DFT results

When Mg1 Nb4 O10 (P1, #1) (T = 600 K) is calculated with DFT-r2SCAN, the lattice contribution to the thermal conductivity along a within one grain of size 100 nm is 2.7 W/m·K, the lattice thermal conductivity κL of an individual 100 nm crystallite along the b axis is 2.9 W/m·K and the lattice thermal conductivity κL of an individual 100 nm crystallite along the c axis is 2.4 W/m·K.
When Ni(NO3)2·2H2O (P21/c) is calculated with r2SCAN+U+rVV10 (remark: without LO-TO splitting), the top zone-centre optical mode is 3671 cm-1.
When Ag2 Al1 F5 (Immm, #71) is calculated with DFT-r2SCAN, the 1D u_rms(Ag) at 0 K is 0.046 angstrom, the 1D u_rms(Al) at 0 K is 0.046 angstrom and the 1D u_rms(F) at 0 K is 0.066 angstrom.
When In2 Mg3 Se6 (R3, #146) is calculated with r2SCAN+rVV10, the computed nonpolar reference bandgap is 1.11 eV.
We ran DFT-r2SCAN on nalipoite (NaLi2PO4) and found that its average on-site force constant of Na is 62 N/m, its average on-site force constant of Li is 80 N/m, its average on-site force constant of P is 1030 N/m and its average on-site force constant of O is 331 N/m.
When ordered Mg0.25Cd0.25Zn0.5Te (I-42m, #121) is calculated with DFT-r2SCAN, the powder SHG coefficient is 33.1 pm/V, the maximum SHG coefficient d for parallel pump and harmonic polarizations is 45.3 pm/V and the Miller's rule coefficient Δ is 0.161 pm/V.
When cubic double perovskite Sr2MgTeO6 is calculated with DFT-r2SCAN (remark: has imaginary modes; without LO-TO splitting), the top zone-centre optical mode is 797 cm-1.
When Al1 S3 Y1 (Pnma, #62) (T = 300 K) is calculated with DFT-r2SCAN, the frequency below which phonons contribute 50% of κL in 100 nm grains is 73 cm-1 and the frequency below which phonons contribute 90% of κL in 100 nm grains is 279 cm-1.
When SrCuScSe2S (Cmcm) is calculated with DFT-r2SCAN, the electron Fröhlich coupling constant is 1.34, the electron-polaron binding energy Eb is 42 meV, the electron polaron effective mass is 0.84 m0, the hole Fröhlich coupling constant is 1.30, the E_bind of the hole polaron is 40 meV and the polaron-renormalised hole mass is 0.71 m0.
We ran r2SCAN+rVV10 on SnGe3Te4 (Pmmm) and found that its percent change in lattice parameter a per 1% change in volume is 0.33, its Δb/b (%) per 1% ΔV/V is 0.34 and its percentage change in lattice constant c for a volume change of 1% is 0.33.
We ran DFT-r2SCAN on Si2BAs (I-42d) (at 300 K) and found that its lattice contribution to the thermal conductivity along a within one grain of size 100 nm is 23 W/m·K, its lattice thermal conductivity κL of an individual 100 nm crystallite along the b axis is 23 W/m·K and its lattice thermal conductivity κL of an individual 100 nm crystallite along the c axis is 19 W/m·K.
We ran HSE06 with spin–orbit coupling on positive charge carriers (holes) in sodium octafluoroprotactinate(V) (Na3PaF8) (I4/mmm, #139) and found that its thermoelectric power at 600 K and a carrier density of 1e+18 cm⁻³ is 840 uV/K, its thermoelectric power at 600 K and a carrier density of 1e+19 cm⁻³ is 642 uV/K, its thermoelectric power at 600 K and a carrier density of 1e+20 cm⁻³ is 444 uV/K and its thermoelectric power at 600 K and a carrier density of 1e+21 cm⁻³ is 251 uV/K.
When Li1 Na3 O5 W1 (P-1, #2) is calculated with DFT-r2SCAN, the average frequency weighted by the Na partial VDOS is 224 cm-1, the average frequency weighted by the Li partial VDOS is 354 cm-1, the average frequency weighted by the W partial VDOS is 185 cm-1 and the average frequency weighted by the O partial VDOS is 443 cm-1.
When Ba1 C1 Cu1 F2 O3 (Pbcm, #57) (T = 300 K) is calculated with DFT-r2SCAN, the lattice thermal conductivity κL is 1.6 W/m·K, the lattice contribution to thermal conductivity in the isotopically pure limit is 1.6 W/m·K, the phonon thermal conductivity κph in grains of size 100 nm is 1.3 W/m·K, the lattice contribution to the thermal diffusivity is 0.65 mm²/s, the constant-volume heat capacity is 2.43 MJ/(m³ K) and the heat-capacity-weighted anharmonic linewidth-to-frequency ratio in percent is 4.2.
We ran DFT-r2SCAN on Cu1 Ga1 S1 Se1 (Cc, #9) and found that its band center of the strongest IR absorption is 340 cm-1, its maximum IR mode intensity is 215 km/mol, its infrared intensity sum is 820 km/mol and its highest LO frequency of the IR-active modes is 367 cm-1.
We ran r2SCAN+U and HSE06 on Ge1 Mo1 O6 V1 (Pc, #7) (remark: signs depend on the cell's orientation) and found that its piezoelectric charge constant (d31) is 0.8 pC/N, its piezoelectric charge constant (d32) is 1.1 pC/N, its piezoelectric charge constant (d33) is -1.1 pC/N and its piezoelectric charge constant (d35) is -0.9 pC/N.
We ran DFT-r2SCAN on Al1 Cu1 Ga1 O4 (P4_122, #91) and found that its 298 K rms displacement ⟨u_c²⟩^(1/2) of oxygen atoms is 0.072 angstrom and its u_rms of O perpendicular to c at 298 K is 0.067 angstrom.
We ran DFT-HSE06 on positive charge carriers (holes) in cubic perovskite praseodymium aluminate and found that its thermoelectric power at 900 K and a carrier density of 1e+18 cm⁻³ is 796 uV/K, its thermoelectric power at 900 K and a carrier density of 1e+19 cm⁻³ is 598 uV/K, its thermoelectric power at 900 K and a carrier density of 1e+20 cm⁻³ is 400 uV/K and its thermoelectric power at 900 K and a carrier density of 1e+21 cm⁻³ is 215 uV/K.
We ran r2SCAN+U on C4 Ca2 Fe1 Mg1 O12 (P-1, #2) (T = 600 K) and found that its lattice thermal conductivity κL is 2.3 W/m·K, its lattice contribution to thermal conductivity in the isotopically pure limit is 2.3 W/m·K, its phonon thermal conductivity κph in grains of size 100 nm is 2.1 W/m·K, its lattice contribution to the thermal diffusivity is 0.72 mm²/s, its constant-volume heat capacity is 3.17 MJ/(m³ K) and its heat-capacity-weighted anharmonic linewidth-to-frequency ratio in percent is 5.4.
We ran DFT-r2SCAN on Zr3NiO (Cmcm) and found that its Drude plasma energy is 3.3 eV, its rms Fermi velocity √⟨v_F²⟩ is 0.33 ×10⁶ m/s, its logarithmic moment ωln of the Eliashberg function is 14 meV, its Allen–Dynes root-mean-square phonon frequency ω2 is 20 meV, its Eliashberg function moment 2∫ω α²F(ω) dω is 250 meV² and its phonon energy at which the cumulative electron-phonon coupling λ(ω) reaches half its total is 17 meV.
When negative charge carriers (e⁻) in Hg2 Mg1 S1 Se2 (Cmc2_1, #36) is calculated with r2SCAN with spin–orbit coupling (remark: The undoped crystal's own electrons and holes change the coefficient by 10 μV/K or more up to 10¹⁸ per cm³ at 900 K, and the second set's often at heavier doping and lower temperature too. Those values hang on the gap, and on giving electrons and holes the same relaxation time. r2SCAN usually makes a gap too narrow. HSE06 gives these bands a gap of 1.21 eV), the thermoelectric power at 600 K and a carrier density of 1e+18 cm⁻³ is -307 uV/K, the thermoelectric power at 600 K and a carrier density of 1e+19 cm⁻³ is -136 uV/K and the thermoelectric power at 600 K and a carrier density of 1e+20 cm⁻³ is -45 uV/K.
We ran DFT-r2SCAN on Mn3B4 (Immm) (at 300 K) and found that its frequency below which phonons contribute 50% of κL in 100 nm grains is 160 cm-1 and its frequency below which phonons contribute 90% of κL in 100 nm grains is 245 cm-1.
We ran r2SCAN+rVV10 and r2SCAN on zinc dicyanamide (ZnC4N6) (Pnma, #62) and found that its band center of the strongest IR absorption is 2267 cm-1, its maximum IR mode intensity is 3921 km/mol, its infrared intensity sum is 9329 km/mol and its highest LO frequency of the IR-active modes is 2369 cm-1.
We ran DFT-r2SCAN on Cu2 Hg1 S3 Se1 Sn1 (Cm, #8) (T = 300 K) and found that its frequency below which phonons contribute 50% of κL in 100 nm grains is 35 cm-1 and its frequency below which phonons contribute 90% of κL in 100 nm grains is 95 cm-1.